Computed values

| formula | space group | system | method | remark | result |
|---|---|---|---|---|---|
| hexagonal ordered BaZnSi0.5Ge0.5 | P-6m2 | - | r²SCAN | - | ρ_calc 5.137 g/cm3; mean nearest-neighbour (NN) spacing 2.861 Å; unit-cell edge length a 4.388 Å; cell parameter along the c axis 9.812 Å; average Ge-site bond length (3 nearest neighbors) 2.533 Å |
| cubic VInF3 | Pm-3m | -1% biaxial strain in the (111) plane | HSE | - | total magnetic moment per atom 0.00 μB per atom |
| tetragonal Rb4OSe | P4/mmm | - | GGA-PBEsol | - | formation enthalpy -0.96 eV atom⁻¹ |
| tetragonal BeHg3S4 | I-42m | -1% biaxial strain in the (001) plane | HSE | without LO-TO splitting | highest optical phonon frequency at Γ 503 cm-1 |
| RbBrF6 | R-3m | +3% biaxial strain in the (10-10) plane | r2SCAN+D3(BJ)-ATM | - | mean atomic volume 16.9 Å^3/atom |
| BaTiF6 | Fm-3m | - | r²SCAN | - | mean atomic volume 22.3 Å^3/atom |
| rhombohedral CaZn2SO6 | R-3 | - | GAM | - | mean electronic dielectric constant ε∞ 3.517; polarization-averaged long-wavelength refractive index 1.875; double refraction (ne − no) -0.136 |
| Zn2PbSeS3 | Cm | - | r²SCAN | - | mean atomic volume 23.9 Å^3/atom |
| triclinic TlGaCl5F | P1 | - | DD-RSH-CAM | - | calculated band gap 3.06 eV |
| orthorhombic ordered AlAs0.2Sb0.8 | Imm2 | at 0.5 GPa | GGA-PBEsol | without LO-TO splitting | highest optical phonon frequency at Γ 341 cm-1 |
| orthorhombic HfV3C2N2 | Pmmm | - | GGA-PBEsol | - | formation enthalpy -0.92 eV atom⁻¹ |
| monoclinic ordered Sr0.25Ca0.75Sb2 | Cm | - | vdW-DF-cx | - | mean atomic volume 29.0 Å^3/atom |